Relaxed structures from a DFT study of interstitial Si near the interface of HfO2/SiO2 on Si(001)

They can include metastable forms and reference structures, such as a clean host or a free molecule. Learned potentials proposed many of the starting structures, and made any amorphous part.

A periodic cell (H4Hf33O130Si123), relaxed in r2SCAN:
290
Lattice="10.8885 0 0 0 10.8885 0 1.0762 -0.3654 37.9438" pbc="T T T"
O 2.85 2.778 0.145
O 8.311 8.16 0.184
Si 9.467 9.303 0.232
Si 4.039 3.893 0.266
Si 1.594 1.772 0.413
Si 2.008 7.087 0.355
Si 4.099 9.436 0.397
Si 7.202 7.008 0.473
Si 7.518 1.836 0.55
Si 9.185 3.626 0.586
Si 0.244 8.19 1.522
Si 2.83 0.099 1.607
Si 5.68 2.825 1.635
Si 8.498 0.064 1.695
Si 3.039 5.511 1.703
Si 5.634 8.244 1.716
Si 0.103 2.817 1.84
Si 8.311 5.432 1.784
Si 4.272 1.433 2.966
Si 9.782 6.849 2.984
Si 1.525 9.582 2.984
Si 7.033 9.627 3.023
Si 1.561 4.216 3.055
Si 6.924 4.156 3.145
Si 4.342 6.863 3.11
Si 9.783 1.35 3.179
Si 5.632 0.084 4.369
Si 2.928 2.8 4.365
Si 8.348 2.763 4.427
Si 0.215 5.55 4.428
Si 2.911 8.248 4.372
Si 8.4 8.226 4.355
Si 0.256 0.008 4.481
Si 5.643 5.53 4.518
Si 1.601 1.439 5.779
Si 6.978 1.426 5.772
Si 4.244 4.154 5.791
Si 9.728 4.155 5.764
Si 1.563 6.913 5.772
Si 7.05 6.903 5.794
Si 4.28 9.607 5.75
Si 9.728 9.566 5.783
Si 2.948 0.088 7.149
Si 8.357 0.064 7.11
Si 0.207 2.798 7.127
Si 5.638 2.807 7.121
Si 2.9 5.544 7.13
Si 5.654 8.261 7.131
Si 8.386 5.518 7.152
Si 11.089 8.233 7.152
Si 9.706 1.436 8.475
Si 4.309 1.466 8.502
Si 1.544 4.195 8.492
Si 6.992 4.157 8.498
Si 4.28 6.887 8.491
Si 9.733 6.885 8.521
Si 1.56 9.607 8.493
Si 7.017 9.62 8.504
Si 11.05 0.061 9.831
Si 2.953 2.867 9.823
Si 5.688 0.127 9.853
Si 8.341 2.786 9.86
Si 5.633 5.523 9.86
Si 11.071 5.528 9.885
Si 8.36 8.245 9.874
Si 2.937 8.263 9.859
Si 1.562 1.473 11.065
Si 9.663 4.172 11.216
Si 1.556 6.908 11.219
Si 6.978 6.885 11.225
Si 4.34 9.652 11.175
Si 7.008 1.451 11.3
Si 4.299 4.187 11.278
Si 9.692 9.614 11.261
Si 2.956 0.187 12.409
Si 11.09 2.771 12.43
Si 8.284 5.515 12.619
Si 2.934 5.6 12.601
Si 5.683 8.31 12.582
Si 11.084 8.26 12.592
Si 8.322 0.044 12.691
Si 5.653 2.821 12.685
Si 1.64 9.722 13.745
Si 1.531 4.137 13.777
Si 9.797 1.431 13.875
Si 9.692 6.886 13.931
Si 4.255 1.41 13.963
Si 4.223 7.077 13.951
Si 6.934 4.197 14.134
Si 6.989 9.57 14.157
Si 10.888 5.27 15.099
Si 0.542 0.31 15.162
Si 2.633 2.624 15.158
Si 8.725 3.01 15.185
Si 3.251 8.886 15.209
Si 5.082 10.489 15.248
Si 5.733 5.96 15.306
Si 8.207 7.912 15.461
O 1.559 1.495 15.671
O 9.781 4.173 15.694
O 7.003 6.858 15.834
H 0.762 5.931 16.183
O 8.368 2.053 16.491
O 3.081 3.418 16.52
O 11.147 10.332 16.53
O 4.752 5.873 16.628
H 5.364 0.018 16.653
O 2.463 8.746 16.68
O 8.936 8.17 16.921
Si 1.28 9.518 17.519
O 6.724 3.521 17.747
O 0.819 3.961 17.88
Si 8.022 2.505 17.991
Si 2.406 3.672 17.975
O 9.962 5.98 18.032
Si 4.508 5.853 18.226
Si 9.807 7.598 18.174
O 11.231 8.387 18.241
O 2.016 10.557 18.53
O 9.194 3.44 18.58
O 3.121 5.044 18.55
Si 10.409 4.536 18.659
O 2.684 2.328 18.837
O 7.455 1.356 18.946
Si 6.107 4.418 18.901
O 4.891 7.203 19.043
Si 2.064 0.974 19.528
O 8.973 7.823 19.57
O 11.389 1.307 19.846
O 6.642 9.886 19.943
O 10.727 4.722 20.213
Si 7.505 0.352 20.261
O 9.128 0.18 20.458
Hf 5.869 8.135 20.584
O 2.879 0.658 20.866
Si 10.4 0.971 21.065
Si 6.561 4.566 21.112
Si 9.068 7.887 21.194
O 6.43 6.185 21.276
O 7.02 1.055 21.613
O 5.188 3.82 21.551
O 7.934 3.953 21.573
O 3.405 5.743 21.644
O 7.585 8.273 21.824
O 10.161 8.808 21.81
Hf 9.87 4.396 21.931
O 9.212 6.413 21.915
O 4.354 8.201 21.865
O 10.143 2.346 21.953
O 1.679 7.765 21.995
O 11.082 0.177 22.299
O 2.729 3.149 22.25
Si 3.829 4.307 22.28
Si 3.106 7.188 22.323
O 4.956 10.643 22.699
Hf 3.22 0.952 22.812
Hf 0.707 9.164 23.13
O 11.374 4.834 23.204
Hf 7.587 6.619 23.321
O 2.571 9.913 23.365
Hf 6.461 0.856 23.518
O 4.887 2.116 23.715
O 1.602 1.718 23.833
O 6.49 4.965 23.758
O 3.797 4.609 23.903
Hf 10.468 1.454 23.976
O 8.428 1.944 24.008
O 8.917 4.841 23.998
O 3.378 7.197 23.981
O 5.912 7.538 24.038
Hf 4.521 9.191 24.05
Hf 1.855 3.727 24.254
O 11.513 7.739 24.623
O 10.648 10.509 24.732
Hf 10.46 5.97 24.816
O 8.758 7.401 24.766
O 6.314 10.085 24.778
Hf 7.546 3.555 24.975
Hf 5.074 5.889 24.981
O 3.76 0.367 25.128
O 10.982 3.041 25.283
O 6.591 1.605 25.579
O 1.4 5.433 25.558
Hf 4.569 2.2 25.823
O 5.641 4.01 25.906
O 2.721 2.981 25.98
Hf 2.205 7.291 25.989
O 3.741 8.756 25.96
O 6.731 6.238 26.315
O 3.801 6.011 26.503
O 8.609 9.714 26.523
O 9.773 5.956 26.656
Hf 6.826 10.618 26.704
Hf 8.301 7.553 26.788
Hf 10.533 10.365 26.793
O 1.455 0.725 26.864
O 8.011 3.695 26.888
O 1.292 9.061 26.852
Hf 3.04 10.43 26.873
O 9.93 1.397 27.031
Hf 0.937 2.664 27.192
O 4.74 0.785 27.4
O 6.473 8.791 27.539
Hf 6.517 4.85 27.861
O 9.981 7.91 28.033
O 1.993 6.886 28.073
O 7.294 1.041 28.196
O 10.379 3.868 28.223
Hf 8.87 2.437 28.365
O 4.925 3.539 28.352
O 2.226 3.768 28.356
Hf 3.378 5.439 28.484
O 8.01 6.134 28.557
Hf 9.939 5.811 28.777
O 5.237 6.319 28.842
O 2.794 9.668 28.85
O 10.637 10.292 28.877
Hf 0.856 8.468 28.969
Hf 5.614 1.78 29.206
O 0.937 1.826 29.356
O 7.296 3.414 29.393
Hf 5.762 8.282 29.371
O 5.419 10.445 29.714
O 3.731 1.462 29.906
O 11.092 6.896 30.114
Hf 2.37 2.931 30.217
O 9.285 1.847 30.272
O 2.966 5.071 30.389
O 7.378 8.188 30.355
Hf 3.593 10.316 30.515
Hf 10.904 0.455 30.583
O 9.532 4.644 30.748
O 4.396 8.416 30.874
O 0.952 9.329 30.879
O 5.848 2.475 31.239
Hf 7.925 3.21 31.38
O 1.946 0.834 31.618
O 1.058 3.68 31.643
Si 7.716 8.38 31.923
Si 10.578 4.486 31.961
O 3.494 3.34 32.096
O 7.08 4.895 32.074
Hf 11.174 7.841 32.127
O 9.18 7.818 32.178
O 9.886 0.06 32.28
O 2.399 7.183 32.256
O 7.469 9.922 32.322
Si 4.836 2.568 32.518
Hf 2.521 5.158 32.457
O 7.815 1.681 32.626
O 11.236 5.794 32.631
O 6.508 7.56 32.741
O 3.221 9.81 32.697
Si 8.414 0.221 32.923
O 4.271 1.089 32.912
O 4.732 5.915 32.947
Hf 4.069 7.925 32.938
Si 2.757 0.449 32.999
O 9.768 3.571 33.067
Si 6.382 5.909 33.084
O 5.45 3.298 33.844
O 11.202 8.709 33.913
O 1.938 0.756 34.325
O 2.441 5.191 34.425
O 7.194 5.819 34.501
O 8.261 0.056 34.552
Si 9.986 3.43 34.723
O 3.424 7.612 34.805
O 11.51 2.871 35.068
O 9.264 7.461 35.232
O 3.489 2.533 35.334
O 8.788 2.507 35.257
O 9.642 4.905 35.28
Si 10.76 8.137 35.345
Si 1.959 1.947 35.437
Si 5.115 2.794 35.371
Si 2.447 6.455 35.429
O 6.199 1.568 35.535
Si 8.491 6.055 35.461
Si 7.811 1.239 35.556
O 11.829 6.986 35.73
O 5.44 3.818 36.605
O 10.806 9.236 36.579
O 1.861 1.277 36.913
O 2.878 5.909 36.905
O 7.87 6.009 36.966
O 8.16 0.792 37.063
H 5.818 9.648 37.131
H 10.756 3.689 37.206
O 4.089 7.937 37.868

A periodic cell (H4Hf33O130Si123, charge +2), relaxed in HSE06:
290
Lattice="10.8885 0 0 0 10.8885 0 1.0762 -0.3654 37.9438" pbc="T T T"
O 2.864 2.684 0.181
O 8.328 8.075 0.246
Si 4.037 3.813 0.29
Si 9.469 9.228 0.271
Si 1.598 1.691 0.416
Si 2.01 7.015 0.363
Si 4.111 9.354 0.425
Si 7.207 6.933 0.502
Si 7.516 1.763 0.562
Si 9.183 3.538 0.617
Si 0.252 8.107 1.544
Si 2.831 0.015 1.619
Si 8.486 -0.017 1.71
Si 5.681 2.741 1.655
Si 3.03 5.425 1.713
Si 5.638 8.155 1.748
Si 8.311 5.344 1.806
Si 0.105 2.721 1.855
Si 4.279 1.339 2.975
Si 9.793 6.755 2.994
Si 1.537 9.489 2.999
Si 7.04 9.536 3.043
Si 1.566 4.12 3.063
Si 4.344 6.761 3.125
Si 9.787 1.252 3.19
Si 6.93 4.061 3.162
Si 5.636 -0.012 4.379
Si 2.934 2.701 4.367
Si 8.356 2.664 4.436
Si 0.22 5.448 4.434
Si 2.919 8.147 4.384
Si 8.411 8.128 4.36
Si 5.647 5.426 4.531
Si 0.262 10.795 4.489
Si 1.613 1.334 5.778
Si 6.988 1.321 5.777
Si 4.253 4.039 5.797
Si 9.741 4.05 5.767
Si 1.572 6.802 5.777
Si 7.062 6.799 5.793
Si 4.295 9.502 5.757
Si 9.742 9.456 5.789
Si 2.959 -0.021 7.147
Si 8.372 -0.045 7.106
Si 0.222 2.686 7.124
Si 5.642 2.688 7.129
Si 2.913 5.428 7.13
Si 8.397 5.412 7.146
Si 5.671 8.151 7.133
Si 0.211 8.117 7.157
Si 4.325 1.333 8.515
Si 9.729 1.317 8.467
Si 7.007 4.046 8.479
Si 1.57 4.066 8.489
Si 4.295 6.77 8.481
Si 9.747 6.762 8.525
Si 1.58 9.489 8.485
Si 7.045 9.502 8.499
Si 11.072 -0.065 9.82
Si 2.963 2.73 9.835
Si 8.354 2.671 9.828
Si 5.651 5.406 9.843
Si 2.953 8.141 9.848
Si 5.709 -0.02 9.858
Si 11.1 5.399 9.871
Si 8.385 8.135 9.879
Si 1.569 1.329 11.078
Si 9.691 4.036 11.18
Si 1.569 6.791 11.202
Si 6.981 6.777 11.207
Si 4.357 9.5 11.184
Si 7.04 1.329 11.264
Si 4.326 4.068 11.255
Si 9.731 9.496 11.265
Si 2.985 0.035 12.414
Si 11.068 2.611 12.425
Si 8.343 5.428 12.546
Si 5.673 2.679 12.638
Si 2.933 5.462 12.564
Si 11.123 8.134 12.607
Si 5.69 8.157 12.63
Si 8.362 -0.052 12.664
Si 1.529 3.996 13.702
Si 1.758 9.511 13.778
Si 9.85 1.241 13.921
Si 4.294 1.274 13.934
Si 9.729 6.734 13.936
Si 7.122 3.98 13.995
Si 4.241 6.847 13.998
Si 7.031 9.491 14.115
Si 2.643 2.491 15.062
Si 10.95 5.122 15.09
Si 5.865 5.612 15.118
Si 0.633 0.118 15.175
Si 8.808 2.848 15.232
Si 3.387 8.733 15.341
Si 5.163 10.399 15.27
Si 8.296 7.904 15.413
O 1.601 1.357 15.6
O 9.873 4.011 15.688
O 6.849 6.927 15.802
H 0.848 5.778 16.154
O 3.055 3.335 16.391
O 8.193 2.111 16.547
O 11.234 10.228 16.579
H 5.468 -0.057 16.662
O 5.205 5.67 16.791
O 2.538 8.669 16.764
O 8.863 8.072 16.938
Si 5.623 7.414 17.02
Si 1.305 9.382 17.599
O 6.447 3.596 17.67
Si 2.548 3.382 17.939
O 10.018 5.932 17.947
Si 7.824 2.736 18.002
O 1.038 3.994 18.04
Si 5.319 4.618 18.162
Si 9.786 7.514 18.202
O 11.223 8.245 18.202
O 9.167 3.529 18.455
O 2.664 1.926 18.581
O 3.809 4.255 18.554
Si 10.472 4.519 18.639
O 1.957 10.3 18.742
O 7.293 1.651 19.035
O 5.995 5.551 19.265
Si 2.062 0.807 19.59
O 8.989 7.783 19.594
O 11.446 1.323 19.913
O 6.617 10.157 19.999
O 10.701 4.773 20.189
Si 7.473 0.632 20.292
O 9.085 0.396 20.352
Si 6.397 5.258 20.848
O 2.933 0.664 20.919
Si 10.343 1.108 21.056
O 7.825 4.583 21.081
Si 9.194 8.063 21.2
O 5.248 4.253 21.409
O 6.39 6.759 21.443
Hf 5.959 8.915 21.384
O 10.378 9.016 21.513
O 3.215 5.836 21.631
O 7.062 1.243 21.706
O 4.109 8.289 21.681
Hf 9.724 4.537 21.85
O 10.007 2.495 21.891
O 9.315 6.65 22.037
O 7.87 8.646 22.031
O 1.541 7.796 22.115
O 2.866 3.217 22.2
Si 3.865 4.468 22.199
O 10.931 0.33 22.343
Si 3.009 7.289 22.307
O 5.29 10.395 22.623
Hf 3.192 1.121 22.857
O 11.284 4.859 23.149
Hf 0.678 9.306 23.103
Hf 7.59 6.759 23.314
O 2.569 10.033 23.318
Hf 6.529 0.934 23.611
O 1.564 1.866 23.704
O 4.901 2.067 23.661
O 3.812 4.746 23.831
O 6.467 5.145 23.756
O 8.852 4.932 23.917
Hf 10.416 1.608 23.969
O 8.375 2.064 24.015
O 3.354 7.345 23.985
O 5.865 7.744 23.951
Hf 1.862 3.872 24.188
Hf 4.401 9.32 24.202
O 11.447 7.876 24.621
O 10.628 -0.215 24.737
Hf 10.416 6.074 24.744
O 8.731 7.489 24.791
Hf 5.034 6.033 24.945
O 6.232 10.198 24.907
Hf 7.481 3.696 24.963
O 3.737 0.399 25.124
O 11.011 3.131 25.262
O 1.375 5.541 25.455
O 6.567 1.728 25.61
O 5.593 4.128 25.822
O 2.725 3.049 25.885
Hf 4.596 2.299 26
Hf 2.125 7.379 25.971
O 3.696 8.8 26.059
O 6.681 6.317 26.293
O 3.735 6.088 26.479
O 8.607 9.768 26.541
O 9.79 6.042 26.617
Hf 6.797 -0.254 26.793
Hf 8.287 7.604 26.803
Hf 10.504 10.484 26.785
O 1.464 0.819 26.876
O 7.985 3.784 26.864
O 1.236 9.151 26.868
Hf 3 10.488 26.945
O 9.937 1.516 27.025
Hf 0.935 2.751 27.16
O 4.771 0.702 27.41
O 6.5 8.799 27.594
Hf 6.472 4.879 27.81
O 1.883 6.953 28.043
O 5.026 3.277 28.051
O 9.912 7.937 28.093
O 7.339 1.079 28.22
O 10.389 3.951 28.207
O 2.299 3.797 28.309
Hf 8.862 2.534 28.372
Hf 3.254 5.568 28.461
O 7.97 6.15 28.512
Hf 9.908 5.876 28.78
O 5.17 6.285 28.821
O 2.741 9.715 28.89
O 10.598 10.368 28.865
Hf 11.661 8.546 28.991
Hf 5.655 1.74 29.239
O 0.924 1.9 29.355
O 7.255 3.467 29.391
Hf 5.759 8.252 29.403
O 5.433 10.437 29.718
O 3.739 1.484 29.887
O 11.071 6.936 30.122
Hf 2.374 2.964 30.204
O 9.267 1.917 30.26
O 2.942 5.09 30.361
O 7.35 8.14 30.407
Hf 3.607 10.344 30.532
Hf 10.881 0.517 30.585
O 9.518 4.673 30.763
O 4.384 8.429 30.874
O 11.743 9.374 30.892
O 5.831 2.514 31.239
Hf 7.904 3.259 31.389
O 1.943 0.852 31.602
O 1.058 3.71 31.628
Si 10.574 4.5 31.966
Si 7.702 8.397 31.962
O 3.489 3.374 32.079
O 7.068 4.934 32.102
O 9.164 7.843 32.217
Hf 11.151 7.863 32.151
O 9.868 0.126 32.27
O 2.391 7.21 32.263
O 7.465 9.953 32.293
Si 4.819 2.594 32.52
Hf 2.507 5.187 32.452
O 7.793 1.714 32.612
O 11.234 5.81 32.623
O 3.214 9.835 32.681
O 6.497 7.598 32.8
Si 8.395 0.257 32.91
O 4.251 1.11 32.883
Si 2.741 0.469 32.989
O 4.728 5.949 32.957
Hf 4.054 7.944 32.969
O 9.788 3.579 33.079
Si 6.374 5.941 33.119
O 5.42 3.298 33.86
O 11.181 8.699 33.95
O 1.925 0.762 34.314
O 2.435 5.199 34.412
O 8.244 0.062 34.531
O 7.182 5.827 34.532
Si 9.991 3.417 34.735
O 3.413 7.612 34.823
O 11.511 2.859 35.1
O 8.8 2.484 35.26
O 9.63 4.883 35.3
O 9.26 7.435 35.275
O 3.484 2.506 35.355
Si 5.106 2.77 35.383
Si 2.444 6.443 35.436
Si 10.753 8.112 35.377
O 6.202 1.557 35.529
Si 1.954 1.925 35.452
Si 8.484 6.032 35.489
Si 7.812 1.228 35.555
O 11.831 6.969 35.747
O 5.428 3.765 36.64
O 10.798 9.187 36.629
O 1.869 1.228 36.916
O 2.875 5.872 36.901
O 7.868 5.962 36.993
O 8.155 0.767 37.059
H 10.745 3.605 37.237
H 5.84 9.563 37.165
O 4.101 7.859 37.909

A periodic cell (H4Hf33O130Si123, charge +1, net moment 1 μB), relaxed in HSE06:
290
Lattice="10.8885 0 0 0 10.8885 0 1.0762 -0.3654 37.9438" pbc="T T T"
O 2.86 2.729 0.146
O 8.325 8.117 0.207
Si 4.036 3.853 0.286
Si 9.466 9.271 0.268
Si 1.6 1.733 0.418
Si 2.01 7.061 0.376
Si 4.108 9.396 0.419
Si 7.206 6.979 0.498
Si 7.514 1.804 0.577
Si 9.181 3.58 0.615
Si 0.249 8.155 1.543
Si 2.833 0.059 1.615
Si 8.489 0.023 1.712
Si 5.677 2.788 1.655
Si 3.034 5.469 1.712
Si 5.638 8.203 1.74
Si 0.108 2.769 1.849
Si 8.312 5.392 1.797
Si 4.276 1.386 2.973
Si 9.791 6.802 2.991
Si 1.535 9.54 2.995
Si 7.039 9.58 3.041
Si 1.566 4.167 3.061
Si 4.349 6.809 3.121
Si 9.79 1.3 3.186
Si 6.93 4.112 3.154
Si 5.636 0.036 4.374
Si 2.934 2.75 4.365
Si 8.356 2.715 4.427
Si 0.221 5.499 4.429
Si 2.92 8.197 4.374
Si 8.411 8.175 4.358
Si 0.264 -0.043 4.486
Si 5.651 5.477 4.527
Si 4.292 9.552 5.75
Si 1.613 1.384 5.776
Si 6.988 1.373 5.768
Si 4.256 4.091 5.79
Si 9.74 4.101 5.76
Si 7.066 6.848 5.792
Si 1.574 6.856 5.769
Si 9.74 9.507 5.783
Si 2.96 0.03 7.143
Si 8.369 0.008 7.097
Si 0.221 2.741 7.115
Si 5.644 2.741 7.121
Si 2.916 5.484 7.119
Si 8.401 5.461 7.146
Si 0.213 8.171 7.147
Si 5.67 8.203 7.12
Si 4.322 1.392 8.506
Si 9.724 1.374 8.454
Si 1.568 4.128 8.474
Si 7.006 4.095 8.477
Si 4.302 6.822 8.471
Si 9.752 6.82 8.519
Si 1.578 9.543 8.479
Si 7.034 9.56 8.486
Si 5.702 0.04 9.85
Si 11.067 -0.004 9.806
Si 8.355 2.72 9.826
Si 2.963 2.799 9.816
Si 5.653 5.458 9.837
Si 2.961 8.196 9.833
Si 11.108 5.458 9.865
Si 8.375 8.191 9.855
Si 1.572 1.395 11.053
Si 9.693 4.096 11.168
Si 1.6 6.837 11.194
Si 6.992 6.83 11.194
Si 4.359 9.552 11.177
Si 9.716 9.555 11.238
Si 7.035 1.378 11.264
Si 4.323 4.121 11.252
Si 2.976 0.103 12.384
Si 11.074 2.675 12.407
Si 8.34 5.47 12.537
Si 11.127 8.197 12.543
Si 5.684 2.747 12.635
Si 2.977 5.535 12.586
Si 5.684 8.194 12.603
Si 8.344 -0.017 12.664
Si 1.541 4.06 13.69
Si 1.677 9.625 13.731
Si 4.288 1.332 13.911
Si 9.8 1.343 13.899
Si 9.75 6.822 13.87
Si 7.019 4.14 14.004
Si 4.267 6.935 14.033
Si 7.011 9.503 14.109
Si 2.633 2.538 15.046
Si 10.935 5.198 15.037
Si 0.573 0.212 15.141
Si 8.737 2.986 15.149
Si 3.288 8.788 15.2
Si 5.104 10.41 15.205
Si 5.875 5.793 15.295
Si 8.259 7.86 15.371
O 1.579 1.414 15.594
O 9.834 4.114 15.65
O 7.09 6.793 15.749
H 0.794 5.834 16.146
O 3.053 3.36 16.389
O 8.2 2.205 16.49
H 5.39 -0.058 16.612
O 11.217 10.286 16.556
O 5.16 5.459 16.725
O 2.504 8.685 16.681
O 8.96 8.122 16.877
Si 1.317 9.422 17.52
Si 2.597 3.428 17.933
O 6.459 3.536 17.85
Si 7.873 2.766 17.962
O 1.074 4.029 18.067
Si 5.327 4.663 18.106
O 10.043 5.992 18.09
Si 9.824 7.579 18.134
O 11.235 8.33 18.247
O 9.215 3.547 18.459
O 2.704 1.954 18.569
O 3.831 4.261 18.608
Si 10.515 4.528 18.655
O 1.999 10.317 18.68
Si 6.931 8.829 18.771
O 7.495 1.552 18.957
O 5.992 5.521 19.309
Si 2.12 0.808 19.522
O 8.855 7.984 19.512
O 0.631 1.333 19.921
O 6.862 10.092 19.93
O 10.727 4.709 20.23
Si 7.641 0.675 20.274
O 9.203 0.343 20.438
Si 6.379 5.134 20.832
O 2.983 0.603 20.863
Si 10.472 1.084 21.088
O 7.811 4.471 21.123
Si 9.137 8.042 21.198
O 5.245 4.138 21.447
Hf 5.895 8.671 21.388
O 6.358 6.613 21.535
O 7.053 1.193 21.64
O 10.342 8.949 21.556
O 3.196 5.731 21.692
Hf 9.722 4.478 21.848
O 4.061 8.186 21.832
O 10.076 2.437 21.943
O 9.24 6.585 21.934
O 7.813 8.589 22.029
O 2.83 3.128 22.199
Si 3.86 4.353 22.213
O 1.486 7.665 22.186
O 11.058 0.273 22.351
Si 2.948 7.154 22.398
O 5.319 10.287 22.568
Hf 3.138 1.024 22.795
Hf 0.662 9.226 23.141
O 11.279 4.837 23.165
Hf 7.589 6.634 23.337
O 2.554 9.937 23.29
Hf 6.547 0.831 23.552
O 4.882 1.948 23.589
O 1.577 1.805 23.752
O 6.469 5.022 23.826
O 3.828 4.6 23.863
O 8.856 4.896 23.928
Hf 10.43 1.535 23.994
O 8.389 1.976 23.992
O 5.856 7.639 23.961
O 3.331 7.217 24.053
Hf 1.827 3.82 24.196
Hf 4.399 9.225 24.165
O 11.451 7.824 24.686
O 10.616 10.587 24.736
Hf 10.429 6.027 24.776
O 8.734 7.451 24.775
O 6.207 10.147 24.893
Hf 7.486 3.605 25.007
Hf 5.03 5.93 24.982
O 3.706 0.319 25.058
O 10.986 3.079 25.267
O 6.563 1.671 25.527
O 1.376 5.478 25.488
Hf 4.525 2.2 25.724
O 2.702 3.004 25.906
O 5.576 4.011 25.912
Hf 2.151 7.315 26.037
O 3.703 8.778 26.051
O 6.685 6.286 26.303
O 3.76 6.029 26.509
O 8.589 9.772 26.524
O 9.767 5.996 26.628
Hf 6.805 -0.246 26.773
O 1.44 0.774 26.846
Hf 8.291 7.592 26.794
Hf 10.511 10.423 26.808
O 7.976 3.76 26.893
O 1.273 9.122 26.885
Hf 2.997 10.474 26.938
O 9.914 1.456 27.032
Hf 0.927 2.713 27.191
O 4.68 0.894 27.342
O 6.498 8.818 27.565
Hf 6.501 4.926 27.887
O 9.963 7.942 28.024
O 1.954 6.912 28.082
O 7.249 1.144 28.18
O 10.369 3.919 28.206
O 2.233 3.79 28.329
Hf 8.86 2.499 28.383
O 4.906 3.678 28.443
Hf 3.377 5.468 28.507
O 8.002 6.193 28.538
Hf 9.933 5.858 28.774
O 5.217 6.394 28.845
O 2.754 9.738 28.888
O 10.609 10.333 28.873
Hf 11.709 8.513 28.992
Hf 5.589 1.891 29.211
O 0.914 1.871 29.345
O 7.293 3.48 29.4
Hf 5.766 8.333 29.404
O 5.404 10.492 29.642
O 3.724 1.518 29.893
O 11.059 6.934 30.11
Hf 2.344 2.973 30.218
O 9.261 1.88 30.262
O 2.903 5.098 30.382
O 7.376 8.219 30.384
Hf 3.616 10.379 30.536
Hf 10.884 0.489 30.593
O 9.535 4.663 30.755
O 4.41 8.492 30.895
O 0.878 9.362 30.889
O 5.843 2.51 31.238
Hf 7.919 3.252 31.407
O 1.933 0.858 31.598
O 1.051 3.694 31.662
Si 10.574 4.505 31.975
Si 7.711 8.41 31.953
O 3.496 3.384 32.072
O 7.064 4.929 32.092
O 9.169 7.845 32.2
Hf 11.157 7.869 32.163
O 9.87 0.109 32.277
O 2.399 7.215 32.258
O 7.464 9.955 32.328
Si 4.821 2.597 32.515
Hf 2.515 5.192 32.475
O 7.803 1.71 32.621
O 11.24 5.817 32.62
O 3.194 9.842 32.689
O 6.502 7.593 32.763
Si 8.402 0.255 32.933
O 4.245 1.108 32.851
Si 2.73 0.477 32.992
O 4.727 5.958 32.955
Hf 4.053 7.958 32.973
O 9.763 3.599 33.08
Si 6.376 5.945 33.108
O 5.426 3.297 33.85
O 11.178 8.721 33.941
O 1.915 0.787 34.31
O 2.437 5.222 34.427
O 7.186 5.846 34.516
O 8.258 0.078 34.552
Si 9.981 3.44 34.745
O 3.411 7.633 34.818
O 11.505 2.883 35.082
O 3.482 2.526 35.327
O 8.786 2.509 35.256
O 9.627 4.912 35.292
O 9.257 7.463 35.251
Si 5.106 2.786 35.385
Si 10.747 8.143 35.378
O 6.197 1.567 35.522
Si 1.95 1.951 35.452
Si 8.481 6.062 35.488
Si 2.441 6.471 35.452
Si 7.809 1.247 35.572
O 11.824 6.994 35.73
O 5.431 3.793 36.622
O 10.8 9.223 36.614
O 1.868 1.259 36.91
O 2.869 5.91 36.911
O 7.861 6.003 36.983
O 8.154 0.799 37.07
H 10.727 3.63 37.223
H 5.83 9.603 37.151
O 4.099 7.901 37.891
